{"compound": "amorphous phase of AlN", "system": "reaction Al-N + H2S → Al-SH + H-N of one molecule with one Al-N bond, one representative scissile bond (1.9 Å), attacked Al centre bound to 4 N, leaving-group N bound to 4 Al at 112°, 116° and 121° to the scissile bond", "method": "rev-vdW-DF2 on r²SCAN+rVV10 geometries", "remark": "the same calculation in r2SCAN+rVV10 missed its lab check on reaction energies; a learned potential made the glass; other bonds change too; the search is unsure in glasses with a metal; the molecule falls apart with no barrier; the attacked bond doesn't fully break", "reaction energy (from the free gas and the empty glass, negative if favourable) [eV]": 3.61}